crystal	symmetry	case	method	remark	result	expt.
trigonal Al3NPAs	P3m1	Te(P) center, site fraction 1/4	LAK	doubtful	net spin moment of the cell 0.083 μB; largest spin moment on one atom 0.014 μB	-
W2MoS4Se2	-	Fe(W) center (next to 6 S) in a sheet, dopant: Fe, 25%	r2SCAN	-	height between the outermost atoms 3.405 Å; mean distance from the doped site to its 6 nearest neighbours 2.359 Å; change in area per atom 0.220 %	-
cubic Ca3PCl3	-	neutral V(Ca) center, 28-atom supercell, referenced to the pure elements	rSCAN	doubtful: it includes the strain energy of another functional's geometry	formation energy 5.8 eV	-
WSSe	-	two-dimensional (2D) nanosheet	PBE	doubtful	ionization energy 5.1 eV	-
trigonal Nb2TiMoN4	P-3m1	-	PBE	-	lattice constant a 2.913 Å; lattice constant c 11.37 Å	-
monoclinic BST 50/50 (BaSrTi2O6)	Cm	neutral V(O) center (site 2 of 4), cell size N_atoms = 30	rVV10	doubtful: the moment doesn't fit the electron count, so bands are partly filled on this k-mesh	net spin moment of the cell 1.363 μB; largest spin moment on one atom 0.143 μB	-
cadmium(II) telluride (CdTe)	-	(110) facet, 9.1 Å thick film	PET-OMat-S (machine-learned potential)	-	surface energy 0.2 J/m2	-
epsilon-Au3In	-	Cd(In) center, dopant: Cd, 12.5%	PBE+SOC	-	density of states within about 0.4 eV of the Fermi level 0.307 states/eV per atom	-
trigonal SnSi5Ge6	P3m1	neutral V(Ge) center (site 5 of 6), 48-atom supercell, referenced to the pure elements	LDA	doubtful: it includes the strain energy of another functional's geometry	formation energy 1.1 eV	-
monoclinic HfTaNb4N6	Pm	-	r2SCAN	-	density of states within about 0.4 eV of the Fermi level 0.272 states/eV per atom	-
B1 zinc monoxide (110)	-	15.1 Å thick film	r2SCAN	-	electron affinity 4.7 eV	ZnO (phase not stated): electron affinity 4.1 eV (from conduction band level relative to vacuum)
stishovite (silicon(IV) oxide)	-	(001) facet, 4.0 Å thick film	BKS (force field)	-	surface energy 4.5 J/m2	SiO2 (amorphous): mean surface energy 0.26 J/m² (296 K, total surface energy, anhydrous, heat of solution)